Relaxed structures from a DFT study of these cases:
- an N vacancy with added Cl near the interface of Al2O3 on Al0.25Ga0.75N(0001)
- an N vacancy near the interface of Al2O3 on Al0.25Ga0.75N(0001)

They can include metastable forms and reference structures, such as a clean host or a free molecule. Learned potentials proposed many of the starting structures, and made any amorphous part.

A periodic cell (Al71ClGa56H4N74O79, charge +1, net moment 1 μB), relaxed in HSE06:
285
Lattice="11.4785 0 0 -0.4415 11.47 0 -0.3357 -0.4538 23.5157" pbc="T T T"
N 3.488 0.887 0.018
N 5.575 3.178 0.04
N 8.723 2.399 0.15
N 2.526 3.997 0.119
N 10.948 4.796 0.112
N 7.84 5.496 0.065
N 0.799 10.091 0.063
N 0.357 1.682 0.2
N 4.713 6.291 0.188
N 6.92 8.593 0.183
N 3.943 9.332 0.25
N 6.534 0.164 0.317
N 1.735 7.079 0.273
N 10.039 7.844 0.328
N 9.111 10.921 0.324
Al 5.173 1.456 0.72
Ga 2.183 2.178 0.72
Ga 10.476 3.006 0.738
Ga 7.349 3.718 0.675
Ga 4.319 4.468 0.749
Ga 1.219 5.255 0.794
Ga 9.57 5.999 0.8
Ga 6.536 6.763 0.768
Al 3.488 7.57 0.831
Ga 0.356 8.348 0.84
Al 5.664 9.833 0.849
Ga 2.564 10.623 0.753
Ga 10.952 11.338 0.794
Al 8.284 0.719 0.873
Ga 8.665 9.093 0.891
N 5.175 1.383 2.674
N 2.158 2.16 2.705
N 10.519 2.962 2.695
N 7.404 3.718 2.675
N 4.32 4.483 2.712
N 6.525 6.786 2.728
N 3.403 7.545 2.722
N 5.666 9.877 2.735
N 2.556 10.659 2.722
N 10.952 11.361 2.739
N 8.25 0.674 2.752
N 1.242 5.294 2.751
N 9.615 6.002 2.757
N 0.398 8.294 2.784
N 8.73 9.079 2.809
Al 6.515 0.165 3.313
Al 3.448 0.919 3.326
Ga 0.362 1.687 3.329
Ga 8.739 2.469 3.335
Ga 5.646 3.191 3.291
Ga 2.556 3.975 3.321
Ga 7.836 5.491 3.342
Ga 4.758 6.27 3.338
Ga 3.877 9.346 3.318
Ga 10.954 4.736 3.365
Al 1.687 7.034 3.36
Ga 10.074 7.793 3.365
Ga 6.959 8.563 3.387
Ga 0.808 10.101 3.373
Ga 9.171 10.877 3.375
N 6.551 0.144 5.215
N 3.42 0.876 5.276
N 0.314 1.703 5.295
N 8.794 2.462 5.298
N 5.663 3.205 5.253
N 2.56 3.973 5.282
N 10.942 4.687 5.331
N 7.825 5.521 5.3
N 4.808 6.285 5.304
N 1.678 7.018 5.266
N 10.049 7.814 5.321
N 7.004 8.536 5.341
N 3.86 9.35 5.272
N 0.831 10.102 5.323
N 9.197 10.816 5.332
Ga 5.239 1.419 5.829
Ga -0.07 -0.102 5.943
Ga 8.316 0.66 5.893
Ga 2.083 2.204 5.875
Al 10.511 2.942 5.929
Ga 7.429 3.716 5.905
Ga 4.34 4.479 5.886
Ga 1.233 5.241 5.934
Ga 9.616 6.004 5.901
Al 6.546 6.78 5.891
Ga 3.447 7.55 5.898
Ga 0.356 8.304 5.917
Al 8.75 9.061 5.907
Ga 5.649 9.835 5.886
Al 2.562 10.569 5.861
N 8.332 0.681 7.847
N 5.227 1.413 7.794
N 10.523 2.882 7.849
N 4.296 4.443 7.839
N 9.637 5.983 7.847
N 6.554 6.77 7.781
N 8.776 9.069 7.806
N 5.601 9.83 7.835
N 2.59 10.548 7.786
N -0.012 -0.071 7.914
N 2.074 2.216 7.891
N 7.451 3.669 7.863
N 1.271 5.203 7.921
N 3.457 7.582 7.858
N 0.367 8.294 7.875
Ga 3.437 0.902 8.087
Al 8.767 2.423 8.439
Ga 4.788 6.254 8.399
Ga 6.986 8.578 8.415
Ga 6.559 0.139 8.459
Al 0.346 1.671 8.53
Ga 5.655 3.183 8.475
Al 2.592 3.958 8.473
Ga 10.923 4.696 8.489
Ga 7.861 5.492 8.451
Ga 1.7 7.033 8.485
Ga 10.073 7.762 8.482
Al 3.889 9.328 8.456
Ga 0.831 10.062 8.528
Ga 9.229 10.853 8.464
N 8.782 2.446 10.325
N 4.809 6.207 10.318
N 6.978 8.627 10.35
N 6.616 0.077 10.371
N 5.645 3.203 10.413
N 2.652 4.001 10.405
N 7.844 5.511 10.404
N 10.073 7.715 10.434
N 3.89 9.329 10.372
N 9.301 10.826 10.405
Cl 3.422 0.874 10.52
N 0.296 1.68 10.507
N 10.891 4.679 10.466
N 1.715 7.034 10.465
N 0.872 9.986 10.513
Ga 7.435 3.717 10.917
Ga 1.221 5.25 10.889
Ga 8.386 0.618 11.019
Al 10.421 2.934 11.046
Al 4.428 4.5 11.016
Ga 6.534 6.819 10.962
Ga 3.549 7.486 10.972
Ga 8.773 9.071 10.978
Al 5.661 9.847 10.962
Ga 0.313 8.201 11.14
Ga -0.023 -0.212 11.195
Ga 1.858 2.491 11.226
Ga 9.548 5.986 11.178
Al 2.53 10.21 11.29
Ga 5.695 1.512 11.474
H 8.518 0.682 12.557
O 4.77 4.843 12.748
O 1.121 5.051 12.718
O 6.628 7.321 12.72
O 5.381 9.844 12.7
O 7.288 3.381 12.765
O 3.867 7.455 12.787
O 9.098 8.959 12.804
O 4.52 2.259 12.949
O 10.347 3.031 12.866
O 9.024 6.108 13.011
O -0.194 10.749 12.991
O 2.628 10.725 12.975
O 1.74 2.525 13.069
O 0.243 7.905 13.051
Al 8.183 7.653 13.556
Al 8.713 2.871 13.749
Al 5.619 3.491 13.687
Al 0.383 3.69 13.737
Al 5.344 8.243 13.695
Al 0.819 6.414 13.814
Al 4.258 10.702 13.794
Al 3.967 6.014 13.858
Al 10.583 9.231 13.953
Al 3.184 2.358 14.122
Al 1.563 -0.251 14.258
O 8.616 1.306 14.617
O -0.378 5.327 14.595
O 2.376 6.216 14.678
O 6.983 8.555 14.741
O 5.472 0.445 14.799
Al 9.308 5.706 14.822
O 4.048 3.792 14.901
O 5.108 6.782 14.926
O 4.301 9.307 14.862
O 2.982 0.831 15.046
O 9.611 7.603 14.987
O 0.361 0.834 15.067
O 6.598 2.967 15.122
O 8.984 3.956 15.061
O 0.728 9.693 15.145
O 9.451 10.22 15.093
Al 10.096 0.477 15.275
Al 6.98 1.118 15.43
O 0.846 3.382 15.433
O 7.515 5.867 15.54
Al 7.992 9.558 15.833
Al 6.512 7.255 16.022
Al 7.466 4.166 16.212
Al 4.45 0.792 16.351
Al -0.128 4.766 16.371
Al 2.329 6.399 16.449
O 7.24 11.027 16.384
Al 4.03 9.052 16.549
Al 0.51 1.945 16.568
Al 4.333 3.956 16.649
O 2.502 8.146 16.725
O 10.258 1.319 16.787
O 9.735 5.699 16.812
Al 0.973 9.144 16.791
O 0.701 6.203 16.855
Al 9.646 7.486 16.915
O 6.109 1.338 17.029
O 7.984 8.19 16.973
O 3.804 2.335 17.131
O 5.3 7.963 17.228
O 5.917 4.483 17.281
O 3.235 5.187 17.349
O 10.787 8.807 17.307
O 3.913 10.686 17.277
O -0.229 3.429 17.569
O 8.464 3.731 17.682
Al 7.135 0.295 17.917
O 1.481 1.345 17.994
Al 9.57 2.407 17.973
O 1.547 9.829 18.376
Al 9.066 5.265 18.575
O 8.451 1.114 18.651
Al 3.263 2.266 18.821
O 9.715 7.118 18.854
Al 5.048 7.604 18.952
Al 10.265 9.238 18.981
Al 1.501 -0.058 19.108
Al 5.878 4.577 19.11
O 5.874 10.709 19.07
O 2.089 3.608 19.227
O 8.663 10.034 19.218
Al 4.054 10.587 19.203
O -0.654 10.949 19.189
Al 0.258 3.367 19.347
Al 2.899 5.248 19.27
O 3.72 8.749 19.258
O 4.628 5.947 19.353
O 1.658 6.586 19.361
O 3.378 0.55 19.458
O 10.519 2.079 19.488
O 4.772 3.21 19.54
O 10.631 4.855 19.507
Al 1.923 8.388 19.532
Al 9.816 0.404 19.564
O 7.526 5.142 19.598
Al -0.201 6.59 19.7
Al 7.085 9.624 19.726
O 6.48 8.029 19.808
O 0.096 8.447 19.958
O 1.568 -0.33 21.022
O 6.702 2.008 21.223
O 0.53 3.525 21.223
O 3.017 5.052 21.185
O 3.961 10.544 21.181
O 9.27 0.532 21.291
O 2.032 8.602 21.346
O 3.393 2.208 21.431
Al 5.213 2.854 21.424
O 5.783 4.683 21.41
Al 3.167 0.384 21.549
O 8.922 3.772 21.481
Al 7.584 5.053 21.524
O 10.801 6.297 21.461
O 7.211 9.689 21.497
O 8.005 6.854 21.611
O 4.809 7.576 21.6
O 10.006 9.204 21.626
Al 0.459 9.53 21.628
Al 2.224 3.558 21.749
Al 10.578 4.472 21.709
Al 8.319 2.044 21.769
Al 4.457 5.825 21.829
Al 6.612 8.002 21.752
Al 3.655 8.936 21.897
Al 9.614 7.467 22.018
Al 8.729 10.399 22.02
H 0.021 1.208 22.696
H 6.229 -0.308 22.808
H 1.368 6.647 22.77

A periodic cell (Al71ClGa56H4N74O79), relaxed in HSE06:
285
Lattice="11.4785 0 0 -0.4415 11.47 0 -0.3357 -0.4538 23.5157" pbc="T T T"
N 3.49 0.891 0.016
N 5.58 3.18 0.034
N 8.726 2.401 0.145
N 2.527 3.999 0.116
N 10.954 4.798 0.105
N 7.846 5.498 0.058
N 0.8 10.096 0.06
N 0.361 1.683 0.195
N 4.718 6.294 0.174
N 6.925 8.597 0.178
N 3.945 9.337 0.242
N 6.537 0.165 0.311
N 1.739 7.081 0.266
N 10.044 7.845 0.321
N 9.113 10.924 0.317
Al 5.176 1.457 0.717
Ga 2.186 2.18 0.72
Ga 10.48 3.007 0.735
Ga 7.353 3.719 0.672
Ga 4.323 4.471 0.742
Ga 2.567 10.625 0.75
Ga 1.223 5.256 0.794
Ga 9.575 6 0.797
Ga 6.539 6.764 0.761
Al 3.494 7.571 0.822
Ga 0.361 8.349 0.836
Al 5.667 9.833 0.844
Ga 10.954 11.339 0.793
Al 8.286 0.72 0.869
Ga 8.669 9.093 0.886
N 8.255 0.667 2.746
N 5.18 1.375 2.666
N 2.164 2.153 2.701
N 10.525 2.956 2.689
N 7.408 3.71 2.667
N 4.325 4.475 2.703
N 1.247 5.287 2.747
N 6.53 6.776 2.719
N 3.409 7.536 2.713
N 5.671 9.867 2.729
N 2.561 10.651 2.716
N 10.958 11.354 2.735
N 9.621 5.994 2.751
N 0.404 8.286 2.779
N 8.736 9.07 2.802
Al 6.519 0.155 3.311
Al 3.454 0.91 3.326
Ga 0.368 1.679 3.33
Ga 8.744 2.462 3.334
Ga 5.65 3.182 3.291
Ga 2.563 3.967 3.323
Ga 7.841 5.481 3.342
Ga 4.763 6.26 3.338
Ga 3.882 9.337 3.316
Ga 10.96 4.729 3.367
Al 1.694 7.025 3.36
Ga 10.08 7.783 3.365
Ga 6.965 8.552 3.384
Ga 0.814 10.093 3.373
Ga 9.177 10.867 3.372
N 6.558 0.124 5.207
N 5.669 3.186 5.246
N 3.426 0.858 5.266
N 0.322 1.687 5.291
N 8.802 2.449 5.29
N 2.568 3.956 5.278
N 10.95 4.672 5.329
N 7.832 5.5 5.295
N 4.814 6.264 5.298
N 1.685 7.002 5.263
N 10.057 7.794 5.317
N 7.012 8.512 5.332
N 3.865 9.331 5.264
N 0.84 10.085 5.319
N 9.208 10.795 5.322
Ga 5.246 1.399 5.836
Ga 8.327 0.643 5.884
Ga 2.093 2.186 5.882
Al 10.518 2.925 5.931
Ga 7.43 3.695 5.915
Ga 4.348 4.456 5.898
Ga 1.242 5.223 5.94
Ga 9.62 5.984 5.908
Al 6.552 6.756 5.894
Ga 3.456 7.53 5.902
Ga 0.364 8.286 5.922
Al 8.757 9.041 5.905
Ga 5.656 9.812 5.885
Al 2.571 10.553 5.864
Ga -0.502 11.352 5.945
N 8.355 0.658 7.821
N 5.24 1.376 7.787
N 10.534 2.861 7.845
N 4.304 4.409 7.843
N 6.561 6.73 7.777
N 8.784 9.041 7.799
N 5.609 9.786 7.821
N 2.601 10.522 7.783
N 0.002 -0.093 7.91
N 2.084 2.195 7.886
N 7.451 3.634 7.865
N 1.279 5.18 7.922
N 9.638 5.956 7.851
N 3.465 7.552 7.856
N 0.375 8.271 7.876
Ga 3.45 0.877 8.111
Al 8.774 2.394 8.436
Ga 4.794 6.219 8.415
Ga 6.995 8.535 8.416
Ga 6.584 0.098 8.452
Al 0.358 1.651 8.534
Ga 5.656 3.133 8.524
Al 2.602 3.934 8.489
Ga 10.931 4.673 8.496
Ga 7.862 5.452 8.469
Ga 1.711 7.011 8.495
Ga 10.079 7.735 8.487
Al 3.898 9.297 8.462
Ga 0.845 10.04 8.534
Ga 9.239 10.827 8.458
N 6.702 -0.022 10.316
N 8.796 2.408 10.316
N 4.808 6.165 10.324
N 7.001 8.543 10.342
N 5.632 3.12 10.445
N 2.652 3.981 10.42
N 7.846 5.445 10.419
N 10.083 7.681 10.436
N 3.899 9.294 10.374
N 9.332 10.784 10.393
Cl 3.412 0.864 10.496
N 0.305 1.663 10.505
N 10.9 4.654 10.469
N 1.72 7.013 10.468
N 0.892 9.964 10.516
Ga 7.402 3.629 10.911
Ga 1.229 5.23 10.898
Al 5.7 9.79 10.929
Ga 8.402 0.57 10.991
Al 10.424 2.908 11.041
Al 4.45 4.438 11.046
Ga 6.534 6.751 10.989
Ga 3.559 7.447 11.004
Ga 8.779 9.037 10.968
Ga 0.323 8.186 11.139
Ga 1.872 2.468 11.248
Ga 9.543 5.951 11.181
Ga -0.447 11.241 11.183
Al 2.554 10.21 11.298
Ga 5.688 1.227 11.712
H 8.558 0.668 12.532
O 4.861 4.888 12.742
O 1.107 5.077 12.732
O 6.628 7.271 12.743
O 5.431 9.733 12.662
O 7.287 3.337 12.771
O 3.841 7.377 12.82
O 9.095 8.958 12.801
O 10.326 3.047 12.864
O 4.339 2.421 13.041
O 9.037 6.11 13.02
O 2.638 10.746 12.983
O -0.189 10.763 12.984
O 1.648 2.539 13.074
O 0.234 7.928 13.057
Al 5.614 3.492 13.635
Al 8.175 7.655 13.555
Al 8.713 2.877 13.737
Al 0.352 3.714 13.731
Al 5.304 8.198 13.687
Al 4.364 10.768 13.667
Al 0.809 6.441 13.82
Al 3.956 5.913 13.941
Al 10.583 9.263 13.937
Al 1.577 -0.203 14.246
Al 3.056 2.514 14.211
O 8.579 1.335 14.635
O -0.384 5.331 14.616
O 2.333 6.274 14.711
O 6.984 8.552 14.742
O 5.435 0.468 14.827
Al 9.297 5.715 14.831
O 4.319 9.363 14.806
O 3.926 4.056 14.922
O 0.322 0.863 15.04
O 5.081 6.795 14.968
O 9.614 7.608 14.996
O 2.908 0.943 15.098
O 6.501 3.017 15.144
O 8.945 3.966 15.056
O 9.435 10.236 15.083
O 0.727 9.748 15.152
Al 10.067 0.494 15.271
Al 6.936 1.156 15.434
O 0.896 3.401 15.423
O 7.512 5.893 15.557
Al 7.974 9.575 15.824
Al 6.501 7.279 16.024
Al 7.434 4.192 16.208
Al 4.409 0.832 16.323
Al -0.114 4.795 16.381
O 7.222 11.045 16.38
Al 0.512 1.952 16.542
Al 2.311 6.453 16.468
Al 4.034 9.1 16.484
Al 4.324 4.059 16.65
O 2.501 8.198 16.724
O 10.254 1.324 16.789
O 9.733 5.713 16.817
Al 0.976 9.196 16.789
O 0.694 6.223 16.91
Al 9.645 7.509 16.905
O 6.087 1.365 17.044
O 7.987 8.22 16.982
O 3.808 2.419 17.1
O 5.293 8.019 17.225
O 5.91 4.548 17.304
O 10.794 8.828 17.306
O 3.891 10.717 17.262
O 3.23 5.267 17.394
O -0.234 3.439 17.546
O 8.45 3.745 17.675
Al 7.119 0.314 17.908
O 1.484 1.371 17.984
Al 9.558 2.42 17.959
O 1.546 9.861 18.388
O 8.441 1.126 18.647
Al 9.064 5.281 18.564
Al 3.265 2.301 18.79
O 9.715 7.138 18.854
Al 5.038 7.635 18.94
Al 10.264 9.257 18.975
Al 1.499 -0.026 19.108
Al 5.876 4.606 19.13
O 5.864 10.722 19.062
O 2.088 3.633 19.217
O 8.664 10.052 19.227
Al 4.04 10.609 19.175
O -0.655 10.972 19.184
Al 0.258 3.38 19.328
Al 2.893 5.28 19.279
O 3.712 8.772 19.278
O 3.377 0.584 19.445
O 4.63 5.98 19.39
O 1.657 6.614 19.384
O 10.511 2.099 19.476
O 4.77 3.23 19.541
O 10.634 4.868 19.493
Al 1.919 8.416 19.536
Al 9.809 0.421 19.555
O 7.535 5.156 19.603
Al -0.201 6.607 19.688
Al 7.078 9.64 19.716
O 6.475 8.044 19.802
O 0.093 8.47 19.958
O 1.565 -0.305 21.021
O 6.706 2.02 21.218
O 0.532 3.531 21.212
O 3.013 5.064 21.189
O 3.957 10.57 21.175
O 9.274 0.545 21.286
O 3.397 2.222 21.437
Al 5.214 2.862 21.419
O 5.789 4.692 21.402
O 2.027 8.627 21.35
Al 3.168 0.402 21.548
O 8.928 3.779 21.477
Al 7.591 5.063 21.522
O 10.801 6.304 21.451
O 7.206 9.704 21.49
O 8.006 6.867 21.608
O 4.812 7.596 21.606
O 10.004 9.215 21.627
Al 0.457 9.548 21.626
Al 2.224 3.566 21.746
Al 10.584 4.479 21.702
Al 6.612 8.015 21.745
Al 8.322 2.054 21.765
Al 4.462 5.841 21.81
Al 3.657 8.957 21.885
Al 9.618 7.476 22.012
Al 8.727 10.41 22.012
H 0.026 1.207 22.691
H 6.232 -0.308 22.803
H 1.37 6.647 22.763
